Computed values

According to HSE06, a neutral C vacancy in Hf2Rh6C [Fm-3m] (36-atom cell) has an electronic density of states near the Fermi level (within about 0.4 eV) of 0.484 states/eV per atom.
At the r2SCAN level, a neutral In vacancy (site 1 of 5) in In5AlAs2Sb4 [Pmm2] (24-atom cell, from the pure elements) (remark: doubtful: it includes the strain energy of another functional's geometry) shows a formation enthalpy of 0.1 eV.
According to r2SCAN, a neutral vacancy on the ruthenium sublattice (site 1 of 2) in Al₁₆Ru₇Ti₆ [Fm3̄m, #225] (29-atom supercell, referenced to the pure elements) has a formation enthalpy of 1.7 eV.
At the rVV10 level, a neutral vacancy on the sulfur sublattice (site 2 of 8) in Mo₂S₈VW [P3m1, #156] (supercell of 36 atoms) shows an electronic density of states near the Fermi level (within about 0.4 eV) of 0.189 states/eV per atom, a DOS spin polarization near EF of 3.39 %, a net spin magnetic moment per cell of 1.264 μ_B and a largest local magnetic moment (spin contribution) of 0.346 μ_B.
At the mBEEF level, RuV₃ [Cmcm, #63] shows an electronic density of states near the Fermi level (within about 0.4 eV) of 0.657 states/eV per atom.
According to HSEsol, MgO₂Sr [P3₁21, #152] has a single-crystal elastic constant C33 of 152.4 GPa, a single-crystal elastic constant C44 of 40.48 GPa, a highest phonon frequency at q = 0 for the cell used in the calculation of 670.0 1/cm, a Hill-averaged Poisson ratio of 0.312, a longitudinal sound velocity vl (polycrystalline) of 6.239 km s⁻¹ and a S-wave velocity of the polycrystalline material of 3.260 km s⁻¹.
According to r2SCAN, the (101) facet of t-LaNbO₄ (film thickness 9.7 Å) has an ionisation energy of 5.5 eV.
At the r2SCAN level, the (112̄0) facet of Al₃As₂InSb₂ [P3m1, #156] (film thickness 8.5 Å) shows a specific surface energy of 0.5 J/m2.